DFT results

| compound | space group | case | method | remark | binding energy to the dislocation in charge state 0 (positive = attractive) [eV] |
|---|---|---|---|---|---|
| Si (silicon) | Fd-3m | germanium replacing silicon at the Shockley partial of 30° character, Burgers vector 1/6⟨112⟩, line along ⟨110⟩, glide plane (111), core structure: glide set, with its core atoms paired along the line, one defect per 15.4 Å of line | HSE06 on r2SCAN geometries | the same calculation in r2SCAN missed its lab check | 0.06 |